Computed values

* monoclinic Ti8V2Co (space group #12): r²SCAN worst-axis resistivity scaling figure of merit ρ_0 × λ 24.7 ×10⁻¹⁶ Ω m²
* rhombohedral Rb3K3PbI8 (space group #166): r2SCAN+rVV10 Pb 6p PDOS per atom integrated over occupied states 1.6, I 5p PDOS per atom integrated over occupied states 5.6, iodine 5p band centre (filled states only, valence band top at zero) -0.91 eV
* tetragonal Sc3TaRh4 (space group #123): r²SCAN real part of the relative permittivity at 633 nm -3.6, imaginary part of the dielectric function at 633 nm 12
* monoclinic ScCl5 (space group #10): r2SCAN+rVV10 shifted to the HSE06 gap static refractive index n(0) 1.78, optical permittivity ε_opt 3.17, refractive index at 589 nm 1.82, long-wavelength birefringence 0.126, Δn(589 nm) 0.130, Abbe no. 27
* tetragonal TaVMn2Fe2Ge2 (space group #115): r²SCAN R(450 nm) 54 %, R(550 nm) 56 %, R(633 nm) 57 %, R(650 nm) 58 %
* rhombohedral Hg2SnCl2 (space group #166): r2SCAN+rVV10 average Bader charge of Hg 0.02 e, average Bader charge of Sn 1.31 e, average Bader charge of Cl -0.68 e
* tetragonal MnNi14As (space group #123): r²SCAN N_3d(E_F) of Mn in states/(eV·Mn atom) 0.32, N_3d(E_F) of Ni in states/(eV·Ni atom) 1.22, N_4s(E_F) of As in states/(eV·As atom) 0.089, N_4p(E_F) of As in states/(eV·As atom) 0.27
* monoclinic RbMn(CN)3 (space group #14): r²SCAN magnetic polarization J 0.17 T